We ran GGA-PBEsol on hexagonal Li$_{2}$PbSi (lithium lead silicide) (P6$_{3}$/mmc, hexagonal) (remark: doubtful) and found that its electronic density of states near the Fermi level (within about 0.2 eV) is 0.358 states/eV per atom.
When orthorhombic SrRuO$_{3}$ (strontium ruthenium oxide) (Imma, orthorhombic) is calculated with vdW-DF-cx, the electronic density of states near the Fermi level (within about 0.2 eV) is 0.503 states/eV per atom, the spin polarisation in the vicinity of the Fermi level is -29.48 % and the maximum atom-resolved spin moment is 1.230 μB. Experimentally, SrRuO3 (perovskite, Pnma) has an ordered moment of 1.4 μB (for Ru, neutron diffraction).
When CdZn9 (Amm2) (at 7.5 GPa) is calculated with GGA-PBEsol, the electronic density of states near the Fermi level (within about 0.2 eV) is 0.202 states/eV per atom.
We ran GGA-PBEsol on L12 PtNi3 (Pm-3m) (on the lattice of PtCu3) and found that its electronic density of states near the Fermi level (within about 0.2 eV) is 1.687 states/eV per atom, its mean Fermi speed is 2.464 10⁵ m/s, its spin polarisation in the vicinity of the Fermi level is -67.62 %, its polycrystalline shear modulus in the Voigt-Reuss-Hill approximation is 85.05 GPa, its Hill-averaged Young's modulus is 219.8 GPa and its C11 is 251.1 GPa.
We ran GGA-PBEsol on Fe5Co4Mn (P4/mmm) (remark: doubtful) and found that its electronic density of states near the Fermi level (within about 0.2 eV) is 0.896 states/eV per atom and its spin polarisation in the vicinity of the Fermi level is -17.69 %.
We ran GGA-PBEsol on monoclinic Cu-Ag-Sn compound Cu$_{3}$Ag$_{3}$Sn$_{2}$ (Pm, monoclinic) (remark: doubtful) and found that its electronic density of states near the Fermi level (within about 0.2 eV) is 0.373 states/eV per atom.
When monoclinic La$_{5}$N$_{4}$Sb (C2/m, monoclinic) (-1.5% biaxial strain parallel to (010), zero out-of-plane strain) is calculated with GGA-PBEsol, the electronic density of states near the Fermi level (within about 0.2 eV) is 0.183 states/eV per atom, the elastic strain energy is 4.942 meV atom⁻¹ and the ⟨σ$_{∥}$⟩ (tension positive) is -2.318 GPa.
When Fe2RhCo (P4/mmm) (+1.12% shear strain between [100] and [001]) is calculated with PW91, the electronic density of states near the Fermi level (within about 0.2 eV) is 0.888 states/eV per atom, the mean Fermi speed is 2.767 10⁵ m/s, the spin polarisation in the vicinity of the Fermi level is -65.40 % and the maximum atom-resolved spin moment is 2.874 μB.
When monoclinic Nb-W compound Nb$_{2}$W$_{5}$ (C2/m, monoclinic) is calculated with MS2, the electronic density of states near the Fermi level (within about 0.2 eV) is 0.415 states/eV per atom.
When FeB-type TiSi (Pnma, orthorhombic) (pressure: 2.5 GPa) is calculated with GGA-PBEsol, the electronic density of states near the Fermi level (within about 0.2 eV) is 0.291 states/eV per atom.
We ran TPSS on TiWSi4 (Amm2) (-1.2% biaxial strain in the (001) plane) and found that its electronic density of states near the Fermi level (within about 0.2 eV) is 0.545 states/eV per atom, its elastic strain energy is 4.178 meV atom⁻¹ and its ⟨σ$_{∥}$⟩ (tension positive) is -3.711 GPa.
When IrWO5 (Amm2) is calculated with GGA-PBEsol, the electronic density of states near the Fermi level (within about 0.2 eV) is 0.247 states/eV per atom.
When delta-Pd$_{2}$Al$_{3}$ (P-3m1, trigonal) is calculated with GGA-PBE, the electronic density of states near the Fermi level (within about 0.2 eV) is 0.232 states/eV per atom.
We ran GGA-PBEsol on tetragonal Co-Cu-Al compound Co$_{6}$CuAl (P4/mmm, tetragonal) and found that its electronic density of states near the Fermi level (within about 0.2 eV) is 1.364 states/eV per atom, its spin polarisation in the vicinity of the Fermi level is -78.81 % and its maximum atom-resolved spin moment is 1.628 μB.
We ran rVV10 on 1T-TaSe$_{2}$ (P-3m1, trigonal) and found that its electronic density of states near the Fermi level (within about 0.2 eV) is 0.557 states/eV per atom, its polycrystalline shear modulus in the Voigt-Reuss-Hill approximation is 27.30 GPa, its Hill-averaged Young's modulus is 67.60 GPa, its C11 is 127.5 GPa, its C12 is 24.17 GPa and its C13 is 16.72 GPa.
We ran GGA-PBEsol on Mn2NiAuSb2 (R3m) (at 2 GPa) and found that its electronic density of states near the Fermi level (within about 0.2 eV) is 0.304 states/eV per atom, its spin polarisation in the vicinity of the Fermi level is 16.56 % and its maximum atom-resolved spin moment is 3.829 μB.
We ran GGA-PBE on tetragonal Mn-Fe-Pd compound MnFe$_{6}$Pd (P4/mmm, tetragonal) and found that its electronic density of states near the Fermi level (within about 0.2 eV) is 0.971 states/eV per atom, its spin polarisation in the vicinity of the Fermi level is 1.26 % and its maximum atom-resolved spin moment is 2.594 μB.
When NbZrTi2Si4 (Pmmm) is calculated with GGA-PBEsol, the electronic density of states near the Fermi level (within about 0.2 eV) is 0.541 states/eV per atom.
When rhombohedral ordered SbTe$_{0.5}$Se$_{0.5}$ (R-3m, rhombohedral) is calculated with GGA-PBE, the electronic density of states near the Fermi level (within about 0.2 eV) is 0.538 states/eV per atom.
When trigonal InGa$_{2}$AsSb$_{2}$ (P3m1, trigonal) (+0.75% shear, axes [0001] and [1-100]) is calculated with GGA-PBEsol, the electronic density of states near the Fermi level (within about 0.2 eV) is 0.075 states/eV per atom, the elastic strain energy is 0.119 meV atom⁻¹ and the shear stress is 0.189 GPa.
We ran LDA on monoclinic WNbSi$_{4}$ (tungsten niobium silicide) (C2/m, monoclinic) and found that its electronic density of states near the Fermi level (within about 0.2 eV) is 0.258 states/eV per atom.
We ran GGA-PBE on rhombohedral In$_{2}$NP (R3m, rhombohedral) and found that its electronic density of states near the Fermi level (within about 0.2 eV) is 0.119 states/eV per atom.
When tetragonal Ru-Ni-Al compound RuNiAl$_{2}$ (P4/mmm, tetragonal) (+2% biaxial strain parallel to (110), zero out-of-plane strain) is calculated with GGA-PBEsol, the electronic density of states near the Fermi level (within about 0.2 eV) is 0.360 states/eV per atom, the mean Fermi speed is 5.201 10⁵ m/s, the elastic strain energy is 13.44 meV atom⁻¹ and the ⟨σ$_{∥}$⟩ (tension positive) is 8.400 GPa.
When bcc In is calculated with GGA-PBEsol, the electronic density of states near the Fermi level (within about 0.2 eV) is 0.447 states/eV per atom, the mean Fermi speed is 15.28 10⁵ m/s, the C11 is 43.69 GPa, the C12 is 45.42 GPa and the C44 is 11.60 GPa.